## Ag₄Ba₂Ga₃Ge (#115)
r2SCAN results
lightness (L*): 85
CIE a*: -1
b* value: 4
colour coordinate C* (CIELAB): 4

## Ag2BeSnS4 (I-4)
r²SCAN with spin–orbit coupling results
valence-band spin splitting: 7 meV
valence-band spin-splitting constant: 0.10 eV Å
SOC-induced conduction-band spin splitting: 0.00 meV

## CaLaMg₁₇ (#160)
r2SCAN results
calcium 3d density of states at the Fermi energy per eV per calcium atom: 0.85
lanthanum 5d density of states at the Fermi energy per eV per lanthanum atom: 1.31
lanthanum 4f density of states at the Fermi energy per eV per lanthanum atom: 0.11

## Tl3Mn2SnCl9 (P-3m1)
r²SCAN+U+rVV10 results
magnitude of the Mn spin magnetic moment with spin-orbit coupling: 4.41 μ_B